PET-MAD-S 1.6 (machine-learned potential) gives monoclinic Ta2WNbS6Se2 (Pm, #6) (remark: doubtful: it includes the strain energy of another functional's geometry) a formation energy referenced to the Pm phases of WTaS3Se and NbTaS3Se of 6.424 meV atom⁻¹.